DFT results

When SrLa3LiMg (I4/mmm, no. 139) is calculated with DFT-r2SCAN, the average DOS within approximately ±0.4 eV of the Fermi level is 1.341 states/eV per atom and the excess enthalpy over a mechanical mixture of P4/mmm SrLa3Mg2 and P4/mmm SrLa3Li2 is 1.819 meV per atom. When the NbIr (100) surface (Pmma, no. 51) (thickness t = 13.7 Å) is calculated with DFT-PBEsol, the work function is 4.36 eV. We ran vdW-DF-cx on Ir substituting for Nb in fergusonite LaNbO4 (C2/c) (1 in 4) and found that its net spin magnetization integrated over the cell is 1.997 μ_B and its largest local magnetic moment (spin contribution) is 1.024 μ_B. We ran PET-OMAD-S (machine-learned potential) on a Ru-on-Sc substitution in AlB2-type ScB2 (1-in-8 replacement) and found that its substitution energy E_sub is 1.56 eV. We ran vdW-DF2 on the PdAg5 (100) surface (Cmmm, no. 65) (thickness t = 6.1 Å) and found that its average DOS within approximately ±0.2 eV of the Fermi level is 0.311 states/eV per atom. When the Cd4S3Te (11-20) surface (R3m, no. 160) (thickness t = 6.3 Å) is calculated with BLYP+D3, the conduction band minimum below the vacuum level is 3.48 eV. We ran DFT-PBEsol on a neutral vanadium-on-Br antisite defect (next to 3 V) in a sheet of V2CdBr6 (27 atoms/cell) (remark: not the ground state; doubtful) and found that its IP is 4.54 eV. We ran r2SCAN+rVV10 on a Bi-on-Pt substitution in ZrPtSe2Te2 (P-3m1, no. 164) (1-in-4 replacement) and found that its average DOS within approximately ±0.4 eV of the Fermi level is 0.319 states/eV per atom. We ran DFT-HSE06 on a neutral H interstitial defect in CaMgIn (I4/mmm, no. 139) (30 atoms/cell) and found that its average DOS within approximately ±0.4 eV of the Fermi level is 0.515 states/eV per atom. When an As-on-S substitution (site 1 of 2) in Ag2Ga2S3Te (C2, no. 5) (1-in-12 replacement) is calculated with DFT (LDA) (remark: doubtful: it includes the strain energy of another functional's geometry), the substitution energy E_sub is 1.70 eV. When a neutral Rh vacancy defect in Fe5Rh (P-3m1, no. 164) (36 atoms/cell) is calculated with DFT-PBEsol (remark: doubtful), the net spin magnetization integrated over the cell is 79.59 μ_B. We ran DFT-r2SCAN on a Ni-on-Co substitution in CoPt6In (Pmmm, no. 47) (1-in-4 replacement) and found that its average DOS within approximately ±0.4 eV of the Fermi level is 0.805 states/eV per atom, its spin polarization around the Fermi energy is 5.92 %, its net spin magnetization integrated over the cell is 1.098 μ_B and its largest local magnetic moment (spin contribution) is 2.374 μ_B.